DFT results

TiN(111) with a full monolayer of O at the next-layer N lattice sites and 1/3 ML H bonded to O, HfCl4 adsorbed on a full inhibitor layer of 3-hexyne (bound by hexyne + H* → C6H11*; 3.1 per nm²), less one molecule per cell,, surface cell area 1.62 nm², p = 10 Pa by transition-state theory on rev-vdW-DF2//r2SCAN+rVV10 (remark: not checked against measurements; with estimated vibrations) => log10 of the equilibrium fractional coverage by the intact molecule, ignoring reactions (250 °C) -9.1
amorphous HfO2 with 6.7 OH per nm², tetrakis(dimethylamido)hafnium adsorbed on a full inhibitor layer of dichlorodimethylsilane (bound by SiMe2Cl2 + H* → SiC2H6Cl* + HCl; 3.3 per nm²), 1.19 nm² cell, gas at 10 Pa by transition-state theory on rev-vdW-DF2//r2SCAN+rVV10 (remark: not checked against measurements; one patch of a glass that a learned potential made; with estimated vibrations) => log10 of the equilibrium fractional coverage by the intact molecule, ignoring reactions (250 °C) -10.6
bare W(110) surface, H2O adsorbed on a full inhibitor layer of trimethoxy(phenyl)silane (bound by SiPh(OMe)3 → SiC9H13O3* + ½ H2; 1.3 per nm²), surface cell area 1.48 nm², p = 10 Pa by transition-state theory on rev-vdW-DF2//r2SCAN+rVV10 (remark: r2SCAN+rVV10 missed its lab check on layers' densities and losses; includes a rearrangement of the surface; some of the layer's molecules broke further as it was packed) => log10 of the equilibrium fractional coverage by the intact molecule, ignoring reactions (250 °C) -5.0
Ru(0001)-(2×2)-O (0.25 ML, hcp sites), bis(ethylcyclopentadienyl)ruthenium adsorbed on a full inhibitor layer of aniline (bound by aniline → C6H6N* + ½ H2; 4.0 per nm²), less one molecule per cell,, surface cell area 1.76 nm², p = 10 Pa by transition-state theory on optB88-vdW//r2SCAN+rVV10 (remark: not checked against measurements; with estimated vibrations) => log10 of the equilibrium fractional coverage by the intact molecule, ignoring reactions (250 °C) -4.8
α-cristobalite SiO2(101) slab with 4.9 Si-H terminations per nm² of surface, tetrakis(ethylmethylamido)hafnium adsorbed, surface cell area 1.63 nm², p = 10 Pa by transition-state theory on HSE06-D3(BJ)//r2SCAN+rVV10 (remark: not checked against measurements) => log10 of the equilibrium fractional coverage by the intact molecule, ignoring reactions (250 °C) -7.5